Computed values

## Sr2Pd3CuSn4 (space group P-4m2)
r²SCAN results
mean net atomic charge of Sr from Bader analysis: 1.42 e
mean net atomic charge of Pd from Bader analysis: -0.93 e
mean net atomic charge of Cu from Bader analysis: -0.32 e
mean net atomic charge of Sn from Bader analysis: 0.07 e

## POF (space group Pna21)
r2SCAN+rVV10 results
mean net atomic charge of P from Bader analysis: 2.38 e
mean net atomic charge of O from Bader analysis: -1.55 e
mean net atomic charge of F from Bader analysis: -0.83 e